Compound, Space group, System, Theory, Remark, Result
4H-SiC, -, "nearest-neighbor B_Si–S_C pair, 4H polytype, charge 0, spin 1/2, on the hexagonal site of C and the hexagonal site of Si, about Cs symmetry, nucleus: Si with 4 C at 1.88 to 1.89 Å, 5.65 Å from the atom with the most spin", r²SCAN on HSE06 geometries, the cell is far too small for this state; sensitive to the k-mesh, Voronoi spin population of the atom 0.011 electrons
gas-phase reaction In(NMe2)3 + NH3 → In(NH2)(NMe2)2 + HNMe2, -, -, ωB97M-V//PBE0-D3(BJ), not checked against measurements, "ΔG (298 K, 1 bar) -22 kJ/mol; ΔG (500 K, 1 bar) -33 kJ/mol"
diamond cubic Si, -, "nearest-neighbor B_Si–Te_Si pair, charge 0, spin 1/2, about Cs symmetry, nucleus: Si with 3 Si at 2.33 to 2.34 Å and 1 Te at 2.66 Å, with the most spin, mean of 2 alike", hybrid DFT (HSE06), the cell is far too small for this state; sensitive to the k-mesh; the isotropic part lacks core polarization, Fermi-contact hyperfine coupling a for silicon-29 -9.54 MHz; ²⁹Si dipolar hyperfine coupling T (A∥ = a_iso + 2T) -8.63 MHz
hexagonal NbB2, P6/mmm, "vacancy-assisted Pd migration, occupying the Nb lattice site, associated with a missing Nb atom", PBEsol on r²SCAN geometries, the same calculation in r2SCAN missed its lab check; an upper bound, extrinsic diffusion activation energy (fixed vacancy concentration) 5.10 eV
the gas-phase ion-pair formation e⁻ + ScCl2(NMe2) → ScCl2⁻ + NMe2⁺ (rearranged) + e⁻, -, -, B2GP-PLYP-D3(BJ)//ωB97X-D3(BJ), not checked against measurements, thermodynamic threshold (T = 0 K) 8.22 eV
HfF4 in amorphous form, -, "ligand transfer F* + TiCl4 → Cl* + TiFCl3, which hands Cl to a top Hf atom (originally bonded to 6 F), 1.39 nm² supercell", transition-state theory on rev-vdW-DF2//r²SCAN+rVV10, r2SCAN+rVV10 missed its lab check on barriers; a higher saddle may lie on the way; a lower path may exist; one site of one small amorphous model; the products lie above the transition state, log10 of the reaction rate per free site (s⁻¹) from the gas at 1 Torr and 250 °C 3.8; log10 of the reaction rate per free site (s⁻¹) from the gas at 1 Torr and 350 °C 3.2; log10 of the first-order rate constant in s⁻¹ for reaction of the adsorbed reactant at 150 °C 11.2; log10 of the first-order rate constant in s⁻¹ for reaction of the adsorbed reactant at 250 °C 11.4; log10 of the first-order rate constant in s⁻¹ for reaction of the adsorbed reactant at 350 °C 11.5
BN, F-43m, "interstitial He, in the lowest form on its migration path", hybrid DFT (HSE06), not checked against measurements, defect relaxation volume for q = 0 3.9 Å³
a-In-Zn-O (cation ratio In:Zn = 2:1), -, "In atom (bonded to 6 O; 3.60 Å from the defect) at an O vacancy holding one H (charge +1; as H on metal; the missing O was bonded to 4 In; nearest metals In at 1.9 Å, In at 2.1 Å, In at 2.4 Å, In at 2.6 Å and In at 3.3 Å)", LAK on r²SCAN geometries, "such values missed their lab check, which had only other elements; a learned potential made the glass", QCC C_Q for In-115 -126 MHz